Computed values

[r²SCAN] Pt2Mn3W3 in P-6m2: DOS near EF (about ±0.2 eV) = 0.878 states/eV per atom
[SevenNet-l3i5+D3(BJ) (machine-learned potential)] SnHfS2Se2 in P3m1, -1.5% uniaxial deformation along [11-20]: strain energy = 1.567 meV per atom, uniaxial stress (tension positive) = -1.414 GPa
[bond-order (force field)] zinc-blende CdTe in F-43m (remark: doubtful: it includes the strain energy of another functional's geometry): E − EWZ = -0.20 meV per atom
[LDA] Cu2VSc in P4/mmm: magnetic moment per atom = 0.40 μB per atom
[r2SCAN+rVV10] CuPS2 in Pnma: direction-averaged hole mass mh (harmonic mean) = 1.058 m₀
[PBEsol] ordered Hf0.5Zr0.5O2 in P2_1/m (remark: doubtful): direction-averaged hole mass mh (harmonic mean) = 1.808 m₀
[PBEsol] Zn2NaGe2 in I4/mmm: heat of formation = -0.09 eV atom⁻¹
[mBJ] ZrAl2SrO6 in I-42m, at a pressure of 5 GPa: me* = 1.35 m₀
[PBE] ordered SnSe0.5Te0.5 in R-3m, +4.5% [1-100]/[0001] shear strain: strain energy = 8.487 meV per atom, σ_shear = 2.029 GPa
[PBEsol] Heusler LiAg2Sn in Fm-3m: heat of formation = -0.25 eV atom⁻¹
[LAK] MoSeTe, two-dimensional (2D) nanosheet, +1% equibiaxial in-plane strain: strain energy = 2.477 meV per atom, avg. in-plane σ2D (tension > 0) = 1.125 N/m
[PBE+D3(BJ)] ZnGa2Se4 in Fmm2: V/N = 24.1 Å³/atom